Calculated properties

YTaW4 (space group F-43m), Mo substituting for Ta, 1 in 4; revTPSS; density of states within about 0.4 eV of the Fermi energy: 0.455 states/eV per atom